We ran r2SCAN+SOC on Ge6 Mg1 Rh4 (I$\bar{4}$2m, No. 121) (remark: doubtful: it includes the strain energy of another functional's geometry) and found that its heat of formation is -0.45 eV atom⁻¹.
We ran DFT-LDA on Ag1 Cu7(110) surface (P4/mmm, No. 123) (3.7 Å film) and found that its electron work function is 4.88 eV.
When NiAs-type titanium monoselenide(11$\bar{2}$0) surface (8.4 Å film) is calculated with r2SCAN+SOC (remark: doubtful: it includes the strain energy of another functional's geometry), the specific surface energy is 1.00 J/m^2.
When InGa3Al4N8 (P3m1) is calculated with r²SCAN, the unit-cell edge length a is 3.183 angstrom and the unit-cell parameter c is 20.78 angstrom.